We ran revPBE on C6MoNbW4 in P-6m2 ((0001) in-plane biaxial strain of -3%, no out-of-plane cell relaxation) and found that its density of states within about 0.4 eV of the Fermi level is 0.243 states/eV per atom.
When C2GeSn3 in P63mc (under biaxial strain of -1.5% in the (0001) plane) is calculated with DFT-PBEsol, the density of states within about 0.4 eV of the Fermi level is 0.269 states/eV per atom, the energy relative to the unstrained cell is 5.364 meV/atom and the mean in-plane stress, positive in tension is -2.209 GPa.
We ran LDA (VWN) on In2Pd9Sn in P-3m1 (using the Ag9In2Sn cell parameters) (remark: doubtful) and found that its density of states within about 0.4 eV of the Fermi level is 0.663 states/eV per atom.
We ran PBE+D3(BJ) on MoSSeTe2V in P3m1 (at 0.5 GPa) and found that its density of states within about 0.4 eV of the Fermi level is 0.348 states/eV per atom, its spin polarisation near the Fermi level is -23.72 % and its largest spin moment on one atom is 0.687 μB.
When SrLa in Cmmm (on the lattice of SrEu) is calculated with DFT-PBE (remark: doubtful), the density of states within about 0.4 eV of the Fermi level is 1.809 states/eV per atom.
When YMn6Sn6 in P6/mmm (on the lattice of ZrMn6Sn6) is calculated with optB88-vdW (remark: doubtful: the average over energy may be far from the value at the Fermi level itself, and can even change the other way), the density of states within about 0.4 eV of the Fermi level is 0.581 states/eV per atom and the spin polarisation near the Fermi level is -5.89 %.
We ran DFT-PBEsol on CoIrNi2Si8 in R-3m (-1% [0001] uniaxial strain) and found that its density of states within about 0.4 eV of the Fermi level is 0.208 states/eV per atom, its energy relative to the unstrained cell is 1.038 meV/atom and its uniaxial stress, positive in tension is -2.615 GPa.
We ran DFT-PBE on Sr2TiRuO6 in P4/mbm (+2% biaxial strain in the (001) plane, other dimensions held) and found that its density of states within about 0.4 eV of the Fermi level is 0.264 states/eV per atom, its spin polarisation near the Fermi level is -40.62 %, its largest spin moment on one atom is 1.367 μB, its energy relative to the unstrained cell is 10.36 meV/atom and its mean in-plane stress, positive in tension is 6.816 GPa.
We ran SCAN on CoIn3 in P42/mnm (+0.75% biaxial strain in the (001) plane) and found that its density of states within about 0.4 eV of the Fermi level is 0.398 states/eV per atom.
We ran LAK on HfN2W in P-6 (under biaxial strain of +2.25% in the (0001) plane) and found that its density of states within about 0.4 eV of the Fermi level is 0.151 states/eV per atom, its energy relative to the unstrained cell is 22.29 meV/atom and its mean in-plane stress, positive in tension is 13.36 GPa.
We ran TPSS on LaFe4P12 in Im-3 and found that its density of states within about 0.4 eV of the Fermi level is 0.299 states/eV per atom.
We ran r2SCAN+rVV10 on CaSe8Ti4 in R-3m (remark: doubtful) and found that its density of states within about 0.4 eV of the Fermi level is 0.494 states/eV per atom.